{"formula": "(11-20) NiAgCu2 surface", "sg": "R3m", "case": "7.9 Å thick", "xc": "HSE06", "remark": "doubtful: it includes the strain energy of another functional's geometry", "surface energy per unit area [J m⁻²]": 1.02}